## Pt2TeSe3 (P2/m), +1% biaxial strain in the (001) plane
PBE+D3(BJ) results
remark: doubtful
density of states within about 0.4 eV of the Fermi level: 0.292 states/eV per atom

## MnSe2 (Pa-3, No. 205), AFM, alternating (001) planes
LDA results
density of states within about 0.4 eV of the Fermi level: 0.867 states/eV per atom
largest spin moment on one atom: 1.797 μB
experimental value: MnSe2 (pyrite, Pa-3): ordered moment 5 μB (for Mn)

## DyRuSi (Pnma, No. 62)
PBE results
density of states within about 0.4 eV of the Fermi level: 1.850 states/eV per atom
spin polarisation near the Fermi level: -64.28 %
largest spin moment on one atom: 4.792 μB

## TaNbC2 (P-6, No. 174)
PBE results
density of states within about 0.4 eV of the Fermi level: 0.526 states/eV per atom

## ZrTaWC3 (P-3m1, No. 164), ε_[1-100] = -1.6%, uniaxial
rSCAN results
density of states within about 0.4 eV of the Fermi level: 0.305 states/eV per atom

## Li4Cr3NiO8 (R-3m, No. 166)
WC results
remark: not the ground state; doubtful
density of states within about 0.4 eV of the Fermi level: 0.299 states/eV per atom
spin polarisation near the Fermi level: 97.63 %

## LiTiWO5 (Amm2, No. 38), ε_[001] = +1.5%, uniaxial
PBE results
remark: doubtful
density of states within about 0.4 eV of the Fermi level: 0.295 states/eV per atom

## Te3MoO12 (Pmm2, No. 25)
LDA results
density of states within about 0.4 eV of the Fermi level: 0.193 states/eV per atom

## MoReS2Te2 (Imm2)
r2SCAN+rVV10 results
density of states within about 0.4 eV of the Fermi level: 0.408 states/eV per atom

## Sn2Pt3Se10 (P-3m1, No. 164)
LDA results
density of states within about 0.4 eV of the Fermi level: 0.218 states/eV per atom

## Hf3NbFe8 (P3m1, No. 156), ferromagnetic
LDA results
density of states within about 0.4 eV of the Fermi level: 1.192 states/eV per atom
spin polarisation near the Fermi level: -8.32 %
largest spin moment on one atom: 1.579 μB

## RuCo2NiSi8 (Cm, No. 8), uniaxial strain ∥ [001]: +2%, transverse dimensions constant
PBEsol results
density of states within about 0.4 eV of the Fermi level: 0.362 states/eV per atom
energy relative to the unstrained cell: 4.205 meV/atom
uniaxial stress, positive in tension: 5.093 GPa

## LuLaRu6Si4 (P6/mmm)
PBE results
remark: doubtful
density of states within about 0.4 eV of the Fermi level: 0.843 states/eV per atom

## Pt5Ni3Ge2Si6 (Pm, No. 6), ε_[100] = +1.5%, uniaxial
AM05 results
density of states within about 0.4 eV of the Fermi level: 0.308 states/eV per atom

## Sn2Mo2S3Te5 (Pm, No. 6)
LDA results
remark: doubtful
density of states within about 0.4 eV of the Fermi level: 0.347 states/eV per atom

## Ruddlesden–Popper Sr3V2O7 (I4/mmm), +2% uniaxial strain along [001]
rSCAN results
density of states within about 0.4 eV of the Fermi level: 0.308 states/eV per atom